Calculated properties

[GGA-PBEsol] trigonal Cu2AlGaO4 (P-3m1, trigonal): shear modulus (Hill average) = 70.36 GPa, Young's modulus (Hill average) = 186.0 GPa, elastic constant C11 = 266.8 GPa, elastic constant C12 = 83.43 GPa, elastic constant C13 = 102.5 GPa
[PET-MAD-S 1.6 (machine-learned potential)] 2H-copper scandium oxide: shear modulus (Hill average) = 52.26 GPa, Young's modulus (Hill average) = 140.0 GPa, elastic constant C11 = 215.3 GPa, elastic constant C12 = 67.87 GPa, elastic constant C13 = 102.1 GPa, elastic constant C33 = 411.3 GPa
[rigid-ion Morse (force field)] trigonal Ba2SrZr3O9 (P-3m1, trigonal): shear modulus (Hill average) = 102.6 GPa, Young's modulus (Hill average) = 258.7 GPa, elastic constant C11 = 310.6 GPa, elastic constant C12 = 103.9 GPa, elastic constant C13 = 127.6 GPa, elastic constant C33 = 285.1 GPa
[PET-OMat-S (machine-learned potential)] NiCuIn4 (I422): shear modulus (Hill average) = 14.73 GPa, Young's modulus (Hill average) = 41.32 GPa, elastic constant C11 = 100.6 GPa, elastic constant C12 = 59.41 GPa, elastic constant C13 = 59.74 GPa, elastic constant C33 = 81.00 GPa
[PET-OMAD-S (machine-learned potential)] tetragonal YGaN2 (P4/mmm, tetragonal), at 3 GPa: shear modulus (Hill average) = 120.6 GPa, Young's modulus (Hill average) = 295.7 GPa, elastic constant C11 = 358.3 GPa, elastic constant C12 = 81.85 GPa, elastic constant C13 = 97.32 GPa, elastic constant C33 = 349.1 GPa
[MACE-MPA-0 (machine-learned potential)] tetragonal MnFe2Ni9 (P4/mmm, tetragonal): shear modulus (Hill average) = 101.4 GPa, Young's modulus (Hill average) = 260.6 GPa, elastic constant C11 = 294.6 GPa, elastic constant C12 = 154.2 GPa, elastic constant C13 = 155.6 GPa, elastic constant C33 = 293.1 GPa
[SevenNet-0 (machine-learned potential)] trigonal HfZrTiN3 (P3m1, trigonal): shear modulus (Hill average) = 106.7 GPa, Young's modulus (Hill average) = 282.8 GPa, elastic constant C11 = 410.9 GPa, elastic constant C12 = 195.3 GPa, elastic constant C13 = 217.9 GPa, elastic constant C33 = 347.7 GPa
[GGA-PBEsol] monoclinic In4PAs2Sb (Cm, monoclinic) (remark: doubtful): shear modulus (Hill average) = 25.40 GPa, Young's modulus (Hill average) = 65.83 GPa, Poisson's ratio (Hill average) = 0.296, Vickers hardness (empirical estimate) = 3.836 GPa, longitudinal speed of sound in a polycrystal = 4.008 km/s, transverse speed of sound in a polycrystal = 2.159 km/s